r²SCAN+rVV10 predicts that the etch step (*Ge)2(*SiH)Ge• + COF2(g) → (*Ge)2(*SiH)GeF + COF(g) (the dangling bond taking F from COF2) on Si0.5Ge0.5(100)-(2×1):H (one H per dimer atom) (1.22 nm² supercell) (remark: this method missed its lab check on barriers; one random arrangement of the alloy; semilocal DFT tends to lower or remove radicals' barriers) has an activation barrier relative to the adsorbed reactants of 1.19 eV, a transition-state energy relative to the separated reactants of 0.96 eV, a reverse barrier from the adsorbed products of 0.82 eV and an overall energy barrier (largest increase from any state to a subsequent one, including desorption) of 1.19 eV. ωB97M-V//r²SCAN+rVV10 gives the reaction O-H* + (O)2BCl* → (O)3B* + HCl (later ligand exchange; following O-H* + BCl3 → O-BCl2* + HCl and then O-H* + O-BCl2* → (O)2BCl* + HCl; the grafted B is bonded to two O and one OH of the surface) on hydroxylated (0001) surface of α-Al2O3 with a bridging OH density of 15.3 nm⁻² (surface cell area 1.37 nm²) (remark: r2SCAN+rVV10 missed its lab check on barriers) an activation energy of 0.25 eV, a reverse barrier from the adsorbed products of 0.36 eV and an overall energy barrier including desorption (largest rise from any state to a later one) of 0.44 eV. PBE0-D3(BJ) on r²SCAN+rVV10 geometries predicts that the reaction Ge-Se + H2S → Ge-SH + H-Se of one molecule with one Ge-Se bond in amorphous GeSe2 (mean over 3 typical bonds) (remark: barely checked against measurements; a learned potential made the glass; probably about 0.2 eV too low, to judge by coupled cluster on molecules) has an activation barrier ΔE‡ referenced to the molecule's most stable precursor state at the bond of 0.79 eV. rev-vdW-DF2//r²SCAN+rVV10 gives the reaction Ge-O-H* + SiH(NMe2)3 → Ge-O-SiH(NMe2)2* + HNMe2 (next cycle's ligand exchange; following O-H* + GeCl4 → O-GeCl3* + HCl and then O-GeCl3* + H2O → O-GeCl2(OH)* + HCl and then O-GeCl2(OH)* + H2O → O-GeCl(OH)2* + HCl and then O-GeCl(OH)2* + H2O → O-Ge(OH)3* + HCl; the grafted Ge is bonded to one O of the surface) on α-cristobalite SiO2(101) with a single-silanol density of 4.9 nm⁻² (1.63 nm² surface cell) (remark: r2SCAN+rVV10 missed its lab check on barriers; a higher saddle may lie on the way; a lower path may exist) an energy barrier relative to the adsorbed reactants of 0.65 eV, a transition-state energy relative to the separated reactants of -0.48 eV, a reverse barrier from the adsorbed products of 0.98 eV and an overall energy barrier including desorption (largest rise from any state to a subsequent one) of 0.65 eV. HSE06-D3(BJ)//r²SCAN+rVV10 gives the reaction O-H* + Sn(NMe2)4 → O-Sn(NMe2)3* + HNMe2 (first ligand exchange) on anatase TiO2(001) surface hydroxylated with 4.7 singly coordinated (terminal) OH per nm² (surface cell area 1.28 nm²) (remark: r2SCAN+rVV10 missed its lab check on barriers; a barrierless path may exist; a higher saddle may lie on the way; the saddle covers only a later part of the step) an E_act, measured from the start of the reaction coordinate of 0.14 eV and a transition-state energy relative to the separated reactants of -1.62 eV. HSE06-D3(BJ)//r²SCAN+rVV10 with a ωB97M-V cluster correction predicts that the etch step (*Ge)2(*GeH)GeH + HCl(g) → (*Ge)2GeHCl + *GeH2 (HCl breaking the Ge-Ge dimer bond) on Ge(100)-(2×1):H with one H per dimer atom (1.28 nm² supercell) (remark: r2SCAN+rVV10 missed its lab check on barriers; a lower path may exist) has an activation barrier relative to the adsorbed reactants of 1.67 eV and an overall forward barrier (maximum energy rise between any two states in reaction order) of 1.67 eV. RPBE//r²SCAN+rVV10 predicts that the reaction BH3(g) + Cl* → BH2* + HCl(g) (exchange with a surface group; the two bonds swap partners) at a surface Sn atom next to Ge on Ge(001)-(2×1)-Cl surface (surface cell area 2.56 nm²) (remark: not checked against measurements; the saddle covers only part of the step) has an activation barrier relative to the adsorbed state of 0.65 eV, a transition-state energy relative to the separated reactants of 0.94 eV and an overall energy barrier including desorption (largest rise from any state to a later one) of 0.94 eV. r²SCAN+rVV10 predicts that the reaction Si-C + CH3OH → Si-OCH3 + H-C of one molecule with one Si-C bond in a-SiOC (9 at.% C, H-free, Si42C10O64 supercell) (bond with the minimum transition-state energy among those sampled) (remark: barely checked against measurements; the glass is a bond-switching model; probably about 0.2 eV too low, to judge by coupled cluster on molecules) has an activation barrier ΔE‡ referenced to the molecule's most stable precursor state at the bond of 0.73 eV.